Simulation summary

At the r2SCAN+rVV10 level, PdNpI6 (C2/m) shows an electron mass (along c) of 0.77 m_e, an electron mass (along b) of 2.4 m_e and an electron mass (normal to the bc plane) of 29 m_e.

According to r2SCAN+rVV10, C12H17Cl2N2O3Re (P1) has an electron mass (at 4° from [011]) of 5.7 m_e and an electron mass (at 4° from the normal to the bc plane) of 43 m_e.

At the r2SCAN+rVV10 level, NaKCs2S2 (Ibam) shows an electron mass (along a) of 0.38 m_e, an electron mass (along c) of 0.40 m_e and an electron mass (along b) of 0.56 m_e.

According to r2SCAN+rVV10, TcRb2Br4F2 (C2/m) has an electron mass (along b) of 13 m_e and an electron mass (at 4° from c) of 18 m_e.

According to r²SCAN, In2CuF8 (C2/m) has an electron mass (at 21° from [101]) of 3.4 m_e and an electron mass (along b) of 7.0 m_e.

According to r2SCAN+U, Na4Sc3CrO8 (R-3m) has an electron mass (in the ab plane) of 1.7 m_e and an electron mass (along c) of 3.5 m_e.

At the r²SCAN level, Be2LiPH2 (P21/m) shows an electron mass (along b) of 0.49 m_e, an electron mass (at 6° from a) of 0.64 m_e and an electron mass (at 6° from the normal to the ab plane) of 1.8 m_e.

At the r2SCAN+rVV10 level, C5H13KN2O9P2 (P-1) shows an electron mass (at 3° from b) of 1.6 m_e and an electron mass (at 6° from a) of 2.9 m_e.

At the r²SCAN level, Co3Ta2MgSb3 (Cc) shows an electron mass (at 4° from [101]) of 1.1 m_e, an electron mass (along b) of 1.2 m_e and an electron mass (at 4° from [10−1]) of 3.9 m_e.

At the r²SCAN level, MoCa3N4 (Pmn21) shows an electron mass (along c) of 1.9 m_e, an electron mass (along a) of 2.0 m_e and an electron mass (along b) of 3.2 m_e.

At the r2SCAN+U+rVV10 level, MgFe2I8 (C2/m) shows an electron mass (along b) of 2.2 m_e, an electron mass (at 26° from [10−1]) of 10 m_e and an electron mass (at 13° from [101]) of 11 m_e.

At the r2SCAN+U level, MnNi4Li5O10 (P-1) shows an electron mass (at 9° from a) of 1.2 m_e, an electron mass (at 16° from the normal to the ab plane) of 3.6 m_e and an electron mass (at 17° from [1−10]) of 5.3 m_e.

At the r2SCAN+rVV10 level, AuRb3Se2 (R-3c) shows an electron mass (in the ab plane) of 0.70 m_e and an electron mass (along c) of 0.24 m_e.

At the r2SCAN+rVV10 level, K5H3Cl2 (C2/m) shows an electron mass (at 17° from a) of 0.50 m_e, an electron mass (along b) of 0.65 m_e and an electron mass (at 17° from the normal to the ab plane) of 1.9 m_e.

According to r²SCAN, NiBaS2 (Cmcm) has an electron mass (along c) of 0.48 m_e, an electron mass (along a) of 0.69 m_e and an electron mass (along b) of 1.2 m_e.

At the r2SCAN+U level, UCuF6 (P-1) shows an electron mass (at 8° from a) of 0.74 m_e and an electron mass (at 8° from [111]) of 3.7 m_e.

According to r2SCAN+rVV10, Na3Mn2Se4 (C2/c) has an electron mass (at 14° from the normal to the ab plane) of 2.6 m_e, an electron mass (along b) of 4.9 m_e and an electron mass (at 14° from a) of 11 m_e.

At the r2SCAN+rVV10 level, KNaS2H2 (C2/m) shows an electron mass (along b) of 0.36 m_e, an electron mass (at 6° from [10−1]) of 0.38 m_e and an electron mass (at 16° from [101]) of 0.40 m_e.

According to r2SCAN+U, NiSrF5 (P212121) has an electron mass (along c) of 8.8 m_e, an electron mass (along a) of 28 m_e and an electron mass (along b) of 37 m_e.

According to r2SCAN+rVV10, C12H12CuN2O7S (P-1) has an electron mass (at 4° from [1−10]) of 18 m_e.

According to r²SCAN, NbCaSi2O7 (C2) has an electron mass (at 16° from the normal to the ab plane) of 4.6 m_e, an electron mass (at 16° from a) of 7.2 m_e and an electron mass (along b) of 7.5 m_e.

At the r²SCAN level, SnInLiO4 (Imma) shows an electron mass (along a) of 0.34 m_e, an electron mass (along c) of 0.35 m_e and an electron mass (along b) of 0.36 m_e.

According to r2SCAN+rVV10, C13H19NO5 (P21) has an electron mass (along b) of 2.4 m_e and an electron mass (at 2° from a) of 8.7 m_e.

According to r²SCAN, SrYAgS3 (Pnma) has an electron mass (along b) of 0.38 m_e, an electron mass (along a) of 1.4 m_e and an electron mass (along c) of 7.2 m_e.